copper (Fm-3m), (111) cleavage through a layer of interstitial O, O areal density 4.52 nm⁻², i.e. 1 per 4 in-plane primitive cells, uncharged cell, interlayer spacing 2.06 Å at the cut by r2SCAN meta-GGA (remark: not checked against measurements) → change in relaxed work of separation per O atom (bulk-to-surface segregation energy, negative if embrittling) -1.92 eV, change in relaxed work of separation ΔW_sep/W_sep,0 relative to the pure crystal -44.3 %, ideal work of separation to form two relaxed surfaces 1.75 J m⁻²